DFT results

Q: What does HSE06+D3 give for Pd8SiSe15O40 (space group P1, No. 1)?
A: The formation energy per atom is -0.70 eV/atom.

Task: estimate the r2SCAN+U result for CsCr3O8 (space group Pnma, No. 62).
Answer: formation energy per atom -1.96 eV/atom